At the PBEsol level, the (11-20) surface of Ru2PtNi (R3m) (8.0 Å film) shows a work function φ of 4.81 eV.